Calculated properties

CsRbBi2O4 (C2) / HSE06 / theoretical band gap Eg 3.3 eV
BaMnZnP2 (I-4m2) / r²SCAN / net spin moment 0.0 μB/atom
KCo2O3 (P2_1) / r2SCAN+U+rVV10 / mass per unit volume 4.10 g/cm³
MnFe2Al5 (I4/mmm) / r²SCAN / average volume per atom 13 Å3/atom